- aqueous equilibrium [Cu(H2O)4]⁺ + C10H12N2O8⁴⁻ ⇌ [Cu(C10H12N2O8)(H2O)]³⁻ + 3 H2O, ligand, in any protonation state: ethylenediaminetetraacetate: ωB97M-V/SMD//B3LYP-D4 with no outer waters (remark: this method missed its lab check; the method's mean absolute error on like measurements is 8.1 log units) log10 of the stability constant at 25 °C 22.7, ΔG°_rxn(25 °C) -129.7 kJ/mol
- aqueous half-reaction [MoF3(OH)(H2O)2] + H⁺ + e⁻ ⇌ [MoF3(H2O)3]: ωB97M-V/C-PCM//B3LYP-D4 with no outer waters (remark: the same calculation in ωB97M-V/SMD missed its lab check) standard-state reduction potential referenced to SHE -0.10 V
- hydroxylated monoclinic HfO2(-111), with 2.3 terminal OH and 2.3 bridging OH per nm², band of the bend of OH bonded to two Hf (the 3rd highest in wavenumber of 4 such; one mode per cell) at the reacting site after the step O-H* + Hf(OMe)4 → O-Hf(OMe)3* + MeOH, 1.3 nm² cell: r²SCAN+rVV10 (remark: not checked against measurements; the product may have lower forms) IIR per cell (E ⊥ surface) 18 km/mol
- amorphous Si3N4 with 4.3 NH2 and 4.3 NH per nm², trimethylaluminium adsorbed, 1.16 nm² cell, gas at 10 Pa: transition-state theory on ωB97M-V//r²SCAN+rVV10 (remark: not checked against measurements; one patch of a glass that a learned potential made; the slab has a lower form) log10 of the equilibrium fractional coverage by the intact molecule at 250 °C, ignoring reactions -0.2
- cubic Ru (space group Fm-3m), Se_Ru at the (111) CTB: PBEsol on r²SCAN geometries (remark: not checked against measurements; the reference site may not be converged) segregation energy at the site closest to the fault plane (negative = bound) 0.258 eV, segregation energy at the lowest-energy site near the fault (negative = bound) -0.015 eV
- anatase (TiO2), Cu incorporated on the Ti sublattice (Cu_{Ti}), charge +2, spin 5/2, about Cs symmetry, nucleus: O with 2 Ti at 1.92 to 1.95 Å and 1 Cu at 1.98 Å, 1.98 Å from the atom with the most spin, mean of 2 alike: r²SCAN on HSE06 geometries (remark: a lower, rearranged state exists; in a test radical the isotropic part was over 25% off the all-electron value) isotropic ¹⁷O HFCC -15.1 MHz, anisotropic ¹⁷O hyperfine coupling constant b (A∥ = a + 2b) -4.70 MHz
- bare TiN(100) substrate compared with an amorphous Si3N4 substrate exposing 4.3 NH2 and 4.3 NH sites per nm², initial uptake of (1-ethyl-1,4-cyclohexadiene)(ethylbenzene)ruthenium after the inhibitor butanethiol (100 Pa; a full layer wherever it stays), precursor partial pressure 10 Pa: transition-state theory on r²SCAN+rVV10 (no better than guessing on published processes) (remark: this method missed its lab check on sticking probabilities; first steps on ideal surfaces, not a film's selectivity; one patch of a glass that a learned potential made; the limits are for a further step that takes 1 s or no time; the slab has a lower form; this approach missed its lab check on selectivity; uptake on Si3N4 is rough; uptake on TiN(100) may be too low) lower-bound estimate of the decadic logarithm of the uptake-rate ratio of TiN(100) to Si3N4 at 150 °C -60.9, upper end of the estimated range of log10 of the TiN(100)-to-Si3N4 uptake rate ratio at 150 °C -58.7
- amorphous multicomponent oxide with In, Ga and Zn cations in a mole ratio of 3:1:2, O atom (bonded to 1 Ga and 3 Zn; to 1 Ga and 2 Zn without the defect; 3.96 Å from the defect) at an O vacancy (charge +2; the missing O was bonded to 1 In and 3 Zn; nearest metals Zn at 2.2 Å, In at 2.3 Å, Zn at 2.5 Å, Zn at 2.5 Å and Zn at 3.4 Å): HSE06 on r²SCAN geometries (remark: such values missed their lab check; a learned potential made the glass) ¹⁷O quadrupolar coupling constant C_Q 5.50 MHz
- O2 adsorbed on Sc/Si-terminated ScSi(010) (axes c < a < b): detailed balance with unit sticking on rev-vdW-DF2 (remark: this method missed its lab check on binding energies; the program warned about an electronic state) log10 k_des (s⁻¹) at 200 °C -26.0, log10 k_des (s⁻¹) at 300 °C -18.7, log10 k_des (s⁻¹) at 400 °C -13.5
- the reaction Al(CH3CH(CH2)CH3)Cl* → Al(CH3CH(CH2)CH3)* + Cl* on Al-terminated Al3Ti(110): RPBE//rev-vdW-DF2 activation energy (Ea) relative to the adsorbed reactant state 0.24 eV
- (0001)-oriented α-Al2O3 with its surface hydroxylated to 15.3 bridging OH per nm², F atom (bonded to P; accepting 2 H bonds from O; one of 4 alike) of intact adsorbed PF5, adsorbate coverage of 0.73 per nm²: HSE06 ΔSCF on r²SCAN+rVV10 geometries (remark: its lab check passed, but had no case like this; at best metastable, as a reacted form is lower; a bond of the surface opens) F 1s XPS peak position on a binding-energy scale zeroed at the adsorbate-free surface's vacuum level and calibrated with one measured line 690.80 eV
- reaction Ir(MeCp)(cod)(g) → Ir(s) + 37/4 C(s) + 19/4 CH4(g), cod: 1,5-cyclooctadiene: r²SCAN+rVV10//rev-vdW-DF2 (remark: this method missed its lab check, putting depositions too far uphill) reaction energy without zero-point or thermal corrections -5.86 eV, Gibbs free energy change at 200 °C for gaseous reactants and products each at 1 bar -8.53 eV, Gibbs free energy change at 300 °C for gaseous reactants and products each at 1 bar -9.02 eV, Gibbs free energy change at 400 °C for gaseous reactants and products each at 1 bar -9.50 eV